Simulation summary

* Y2NiSe (space group Cmcm): r²SCAN ħω_p (intraband, unscreened) 2.79 eV, minimum unscreened plasma energy over polarizations 1.80 eV, lowest volume plasmon energy E_p 12.69 eV, −ε′/ε″ (633 nm) 0.15, solar absorptance of an opaque sample 49 %, visible light transmission (VLT) through a 10 nm film 43 %
* NiMg3La (space group P21/m): r²SCAN ħω_p (intraband, unscreened) 3.11 eV, minimum unscreened plasma energy over polarizations 2.63 eV, lowest volume plasmon energy E_p 11.05 eV, −ε′/ε″ (633 nm) 0.50, solar absorptance of an opaque sample 34 %, visible light transmission (VLT) through a 10 nm film 23 %
* PtCr2VN (space group P4/mmm): r²SCAN ħω_p (intraband, unscreened) 4.18 eV, lowest volume plasmon energy E_p 11.84 eV, solar absorptance of an opaque sample 42 %, visible light transmission (VLT) through a 10 nm film 19 %, hyperbolic bandwidth 0.00 eV, average interband dielectric loss factor ε″ over the 800–2500 nm band 31
* Ni2HfP2 (space group P-3m1): r²SCAN ħω_p (intraband, unscreened) 4.17 eV, minimum unscreened plasma energy over polarizations 3.99 eV, lowest volume plasmon energy E_p 20.64 eV, solar absorptance of an opaque sample 46 %, visible light transmission (VLT) through a 10 nm film 33 %, hyperbolic bandwidth 0.00 eV
* RhPdNiS4 (space group Imma): r²SCAN ħω_p (intraband, unscreened) 2.81 eV, minimum unscreened plasma energy over polarizations 2.47 eV, lowest volume plasmon energy E_p 21.12 eV, solar absorptance of an opaque sample 50 %, visible light transmission (VLT) through a 10 nm film 30 %, hyperbolic bandwidth 0.00 eV
* AlFe6Hf5 (space group Immm): r²SCAN ħω_p (intraband, unscreened) 3.34 eV, minimum unscreened plasma energy over polarizations 3.06 eV, lowest volume plasmon energy E_p 18.94 eV, solar absorptance of an opaque sample 49 %, visible light transmission (VLT) through a 10 nm film 19 %, hyperbolic bandwidth 0.00 eV
* Y3InTe2 (space group Immm): r2SCAN+rVV10 ħω_p (intraband, unscreened) 2.58 eV, minimum unscreened plasma energy over polarizations 2.16 eV, lowest volume plasmon energy E_p 14.19 eV, solar absorptance of an opaque sample 56 %, visible light transmission (VLT) through a 10 nm film 41 %, hyperbolic bandwidth 0.00 eV
* Ti6Sn2C (space group P-3m1): r²SCAN ħω_p (intraband, unscreened) 1.14 eV, minimum unscreened plasma energy over polarizations 1.07 eV, lowest volume plasmon energy E_p 17.33 eV, solar absorptance of an opaque sample 47 %, visible light transmission (VLT) through a 10 nm film 30 %, hyperbolic bandwidth 0.00 eV
* Ga8Ag2Ir (space group C2/m): r²SCAN ħω_p (intraband, unscreened) 4.90 eV, minimum unscreened plasma energy over polarizations 3.68 eV, lowest volume plasmon energy E_p 14.40 eV, −ε′/ε″ (633 nm) 0.06, solar absorptance of an opaque sample 33 %, visible light transmission (VLT) through a 10 nm film 12 %
* GaPtScY (space group Amm2): r²SCAN ħω_p (intraband, unscreened) 3.26 eV, minimum unscreened plasma energy over polarizations 2.12 eV, lowest volume plasmon energy E_p 12.28 eV, −ε′/ε″ (633 nm) 0.30, solar absorptance of an opaque sample 42 %, visible light transmission (VLT) through a 10 nm film 33 %
* In3YSr2 (space group Cmmm): r²SCAN ħω_p (intraband, unscreened) 3.65 eV, minimum unscreened plasma energy over polarizations 3.43 eV, lowest volume plasmon energy E_p 10.97 eV, −ε′/ε″ (633 nm) 0.27, solar absorptance of an opaque sample 38 %, visible light transmission (VLT) through a 10 nm film 24 %
* In4AuPd (space group P4/mmm): r²SCAN ħω_p (intraband, unscreened) 7.57 eV, minimum unscreened plasma energy over polarizations 7.41 eV, lowest volume plasmon energy E_p 11.13 eV, −ε′/ε″ (633 nm) 0.39, solar absorptance of an opaque sample 24 %, visible light transmission (VLT) through a 10 nm film 20 %